DFT results

We ran MACE-MPA-0 (machine-learned potential) on SbSO in #139 and found that its formation enthalpy is -0.8 eV per atom.

We ran LDA on NbCuSe3 in #148 and found that its formation enthalpy is -0.5 eV per atom.

When Al4Pd5Mg in #123 is calculated with r2SCAN-L, the calculated energy band gap is 0.0 eV.

We ran r2SCAN+D3(BJ) on C4H8N2S2 in #15 (at 6 GPa) and found that its directional harmonic mean hole mass ⟨1/m_h*⟩⁻¹ is 2.214 m_0.

We ran HSE06 on Hf2ZrTiN4 in Pmmm and found that its DOS within ~0.2 eV of E_F is 0.285 states/eV per atom, its modulus of rigidity (Hill average) is 174.1 GPa, its E_VRH is 433.5 GPa, its Poisson's ratio (Hill) is 0.245, its polycrystalline longitudinal elastic wave velocity v_l is 7.074 km s⁻¹ and its transverse acoustic velocity v_T in polycrystalline form is 4.113 km s⁻¹.

When scheelite-type KTcO4 in I41/a is calculated with PBEsol (remark: doubtful), the directional harmonic mean hole mass ⟨1/m_h*⟩⁻¹ is 4.939 m_0.

When W3Te4 in P63/m is calculated with HSE06, the formation enthalpy is 0.2 eV per atom.

We ran r2SCAN-L on In2Al2NAs3 in Amm2 (+2.25% shear strain between [100] and [001]) and found that its energy relative to the unstrained structure is 1.350 meV atom⁻¹ and its shear stress σ_s is 0.873 GPa.

When Mg5FeY3 in #189 is calculated with PBEsol (remark: not the ground state), the formation enthalpy is 0.1 eV per atom.

We ran PET-OMat-S (machine-learned potential) on Zr2IrNi3Si4 in P-4m2 and found that its cell volume per atom is 14 Å³ per atom.

When Ni2CoHf3Si3 in #156 is calculated with r2SCAN, the cell volume per atom is 16 Å³ per atom.

We ran SevenNet-l3i5 (machine-learned potential) on strontium trisulfide in #41 (remark: doubtful: it relaxed to a cell whose proportions differ from the given one's by over 8%) and found that its cell volume per atom is 26 Å³ per atom.

When COSe in #160 (+4.5% biaxial strain in the (10-10) plane) is calculated with LDA, the effective mass of electrons is 1.25 m_0.

We ran PET-OMAD-S (machine-learned potential) on SrCaCr2O8 in I-4m2 and found that its cell volume per atom is 14 Å³ per atom.

We ran PBE0 on Li2Ba2AsBi in #187 and found that its calculated energy band gap is 1.8 eV.

We ran HSE06+BSE on Cs2InCl5 in P4/mmm (+0.5% uniaxial strain along [100]) and found that its lowest direct exciton binding energy is 1.365 eV and its BSE refractive index at 589 nm is 1.787.

When TiSi3O8 in P2/m (+1.5% biaxial strain in the (001) plane) is calculated with r2SCAN, the a-axis lattice constant is 4.349 Å, the unit-cell parameter b is 2.773 Å, the lattice constant c is 8.530 Å, the crystal density is 4.199 g/cm³, the average nearest-neighbor distance ⟨d_NN⟩ is 1.809 Å and the distance from oxygen to the closest atom in its first coordination shell is 1.786 Å.

We ran r2SCAN on Mo2NbTiO6 in #146 (at 10 GPa) and found that its cell volume per atom is 11 Å³ per atom.

When CuLiMgSiSTe3 in #1 is calculated with evGW@r2SCAN, the energy at which optical absorption first reaches 10 per micrometre is 3.023 eV, the optical reflectivity at a wavelength of 589 nm is 21.37 %, the 589 nm refractive index is 2.719, the 589 nm extinction coefficient is 0.000, the 193 nm refractive index is 2.445 and the 193 nm extinction coefficient is 1.849.

We ran rMS-RPBEl on CoGaGe in P4/nmm (+1.2% biaxial strain in the (001) plane) and found that its magnetization M is 0.2 μB per atom.

We ran HISS on Ru4W3Ta2 in #164 and found that its DOS within ~0.2 eV of E_F is 0.466 states/eV per atom.

When BaCaHf2O6 in Amm2 is calculated with vdW-DF-C09 (remark: doubtful), the directional harmonic mean hole mass ⟨1/m_h*⟩⁻¹ is 1.633 m_0.

We ran BEEF-vdW on Ni2Pd4Ti2B in #139 and found that its cell volume per atom is 14 Å³ per atom.

When Sn3GeSi2 in #20 is calculated with PBEsol (remark: doubtful: it relaxed to a cell whose proportions differ from the given one's by over 8%), the cell volume per atom is 27 Å³ per atom.